First-principles data

Compound	Symmetry	Method	Result
Al3V12As	Pmmm	r²SCAN	number of 4p electrons per arsenic atom in filled states 3.8; band center ε_4p − EF of occupied As states -4.74 eV
Fe4Pd3Pt2	C2/m	r²SCAN	number of 3d electrons per iron atom in filled states 6.5; band center ε_3d − EF of occupied Fe states -3.36 eV; number of 4d electrons per palladium atom in filled states 9.3; band center ε_4d − EF of occupied Pd states -3.38 eV; number of 5d electrons per platinum atom in filled states 9.1; band center ε_5d − EF of occupied Pt states -3.65 eV
K3CeF8	Pm-3m	r²SCAN	number of 2p electrons per fluorine atom in filled states 5.5; band center ε_2p − EF of occupied F states -1.11 eV
PtAgAu2	P4/mmm	r²SCAN	number of 5d electrons per platinum atom in filled states 9.3; band center ε_5d − EF of occupied Pt states -2.23 eV; number of 4d electrons per silver atom in filled states 9.8; band center ε_4d − EF of occupied Ag states -4.32 eV; number of 5d electrons per gold atom in filled states 9.7; band center ε_5d − EF of occupied Au states -4.09 eV
Pu2CeO4	Fd-3m	r2SCAN+U	number of 5d electrons per cerium atom in filled states 1.2; band center ε_5d − EF of occupied Ce states -5.58 eV; number of 4f electrons per cerium atom in filled states 1.3; band center ε_4f − EF of occupied Ce states -0.89 eV; number of 6d electrons per plutonium atom in filled states 1.2; band center ε_6d − EF of occupied Pu states -5.71 eV
Ba6InAl	I4/mmm	r²SCAN	number of 5p electrons per barium atom in filled states 6.0; band center ε_5p − EF of occupied Ba states -14.58 eV; number of 5s electrons per indium atom in filled states 1.7; band center ε_5s − EF of occupied In states -5.07 eV; number of 5p electrons per indium atom in filled states 3.0; band center ε_5p − EF of occupied In states -0.99 eV
SnNi2Y	P63/mmc	r²SCAN	number of 4d electrons per yttrium atom in filled states 2.2; band center ε_4d − EF of occupied Y states -2.34 eV; number of 3d electrons per nickel atom in filled states 8.9; band center ε_3d − EF of occupied Ni states -1.69 eV; number of 5s electrons per tin atom in filled states 1.3; band center ε_5s − EF of occupied Sn states -8.23 eV
PaNpO4	R-3m	r2SCAN+U	number of 5f electrons per neptunium atom in filled states 4.2; normalized first moment of the occupied Np 5f projected density of states about the VBM -0.38 eV; number of 2p electrons per oxygen atom in filled states 4.6; normalized first moment of the occupied O 2p projected density of states about the VBM -4.86 eV
RuCdO4	P2/c	r²SCAN	number of 4d electrons per cadmium atom in filled states 9.9; normalized first moment of the occupied Cd 4d projected density of states about the VBM -7.34 eV; number of 4d electrons per ruthenium atom in filled states 5.4; normalized first moment of the occupied Ru 4d projected density of states about the VBM -5.02 eV; number of 2p electrons per oxygen atom in filled states 4.9; normalized first moment of the occupied O 2p projected density of states about the VBM -3.68 eV
La4C2Cl5	Immm	r2SCAN+rVV10	number of 5d electrons per lanthanum atom in filled states 1.8; band center ε_5d − EF of occupied La states -3.69 eV; number of 4f electrons per lanthanum atom in filled states 0.2; band center ε_4f − EF of occupied La states -2.97 eV; number of 2p electrons per carbon atom in filled states 3.0; band center ε_2p − EF of occupied C states -3.64 eV
Ag4Mg9Y11	Cmmm	r²SCAN	number of 4d electrons per yttrium atom in filled states 2.4; band center ε_4d − EF of occupied Y states -1.24 eV; number of 4d electrons per silver atom in filled states 9.7; band center ε_4d − EF of occupied Ag states -5.48 eV
RbS2AtO8	C2/m	r²SCAN	number of 4p electrons per rubidium atom in filled states 6.0; normalized first moment of the occupied Rb 4p projected density of states about the VBM -8.09 eV; number of 3p electrons per sulfur atom in filled states 1.2; normalized first moment of the occupied S 3p projected density of states about the VBM -6.24 eV; number of 6p electrons per astatine atom in filled states 3.2; normalized first moment of the occupied At 6p projected density of states about the VBM -2.73 eV
Li3SbSe4	I-42m	r2SCAN+rVV10	number of 5s electrons per antimony atom in filled states 1.4; normalized first moment of the occupied Sb 5s projected density of states about the VBM -9.85 eV; number of 5p electrons per antimony atom in filled states 2.6; number of 4p electrons per selenium atom in filled states 4.8; normalized first moment of the occupied Se 4p projected density of states about the VBM -1.41 eV
GaSc5Sb3	Pnma	r²SCAN	number of 3d electrons per scandium atom in filled states 1.9; band center ε_3d − EF of occupied Sc states -2.00 eV; number of 4s electrons per gallium atom in filled states 1.3; band center ε_4s − EF of occupied Ga states -6.48 eV; number of 4p electrons per gallium atom in filled states 2.7; band center ε_4p − EF of occupied Ga states -2.14 eV
C20H12Cl2HgN2	P2/c	r2SCAN+rVV10	number of 2p electrons per carbon atom in filled states 2.8; normalized first moment of the occupied C 2p projected density of states about the VBM -4.94 eV; number of 3p electrons per chlorine atom in filled states 5.6; normalized first moment of the occupied Cl 3p projected density of states about the VBM -1.94 eV
CaHfNi4Si4	P4/mmm	r²SCAN	number of 5d electrons per hafnium atom in filled states 3.1; band center ε_5d − EF of occupied Hf states -2.86 eV; number of 3d electrons per nickel atom in filled states 8.9; band center ε_3d − EF of occupied Ni states -2.54 eV; number of 3p electrons per silicon atom in filled states 3.2; band center ε_3p − EF of occupied Si states -3.90 eV